First-principles data

Within PET-OMat-S (machine-learned potential), CoFe14N4Ni in I4/mmm is found to have a mean atomic volume of 10.9 Å³ per atom.

CaO6PbTi2 in I-42m was studied in MACE-MPA-0 (machine-learned potential), where its formation energy per atom equals -2.85 eV atom⁻¹.

The (11-20) surface of MgO2 in R-3m (6.3 Å film) was studied in GGA-PBE, where its electron affinity equals 2.33 eV.

Within GGA-PBEsol, ordered InP0.5Sb0.5 (11-20) in R3m (4.4 Å film) is found to have an electron affinity of 3.48 eV.